Computed values

1. dissociation of adsorbed C2 into 2 C adatoms on Rh(100): r²SCAN+rVV10//rev-vdW-DF2 (remark: the same calculation in rev-vdW-DF2 missed its lab check) intrinsic activation energy of the surface step, from the adsorbed reactant 0.79 eV
2. the reaction BF3* → BF2* + F* on Pt(111): rev-vdW-DF2 (remark: this method missed its lab check) intrinsic activation energy of the surface step, from the adsorbed reactant 1.40 eV, ETS relative to the gas-phase reactant 1.19 eV